{"compound": "Ir substituted at the Zr position in non-crystalline Zr₄₁Si₁₁N₄₈", "system": "site-averaged", "method": "r²SCAN", "remark": "not checked against measurements; a learned potential made the glass; some hops don't start from their lowest state; only 1 site gave a value; sites were chosen for an easy hop of the host's atom", "dopant–vacancy pair binding energy, adjacent Zr vacancy, positive if attractive [eV]": -1.47, "activation energy of the vacancy hop relative to that of Zr itself (difference in barriers minus vacancy binding) [eV]": -0.82}